First-principles data

According to r2SCAN+rVV10, rhombohedral GeSiC2 (R3m, no. 160) (under 4.5 GPa pressure) has a (V − V0)/V0 of -4.835 %.

At the DFT (r2SCAN) level, tetragonal V2CrMo3Mn6 (I4mm, no. 107) (under 6 GPa pressure) shows a (V − V0)/V0 of -2.054 %.

At the HSE06+D3 level, triclinic pentacene (P-1, no. 2) (under 0.5 GPa pressure) shows a (V − V0)/V0 of -3.687 %.

At the DFT (r2SCAN) level, tetragonal MgLa2CoC (P4/mmm, no. 123) (under 6 GPa pressure) shows a (V − V0)/V0 of -6.832 %.

According to hybrid DFT (HSE06), tetragonal Pb2TiO4 (I4/mmm, no. 139) (under 12 GPa pressure) has a (V − V0)/V0 of -6.962 %.

According to DFT (r2SCAN), tetragonal BaMgIn3 (I-4m2, no. 119) (under 2 GPa pressure) has a (V − V0)/V0 of -4.367 %.

At the DFT (r2SCAN) level, tetragonal MgLa2 (I4/mmm, no. 139) (under 4.5 GPa pressure) shows a (V − V0)/V0 of -12.27 %.

According to hybrid DFT (HSE06), tetragonal Li2SrGeSe4 (I-42m, no. 121) (under 1.5 GPa pressure) has a (V − V0)/V0 of -3.793 %.